1. SrV₂O₉P₂ [Pnma], calculated at 300 K: r²SCAN+U lattice thermal conductivity 1.6 W/(m K), isotopically pure lattice thermal conductivity 1.6 W/(m K), lattice thermal conductivity in 100 nm grains 1.5 W/(m K), lattice thermal diffusivity 0.72 mm²/s, isochoric heat capacity 2.22 MJ/(m³ K), heat capacity weighted anharmonic linewidth percent of frequency 3.8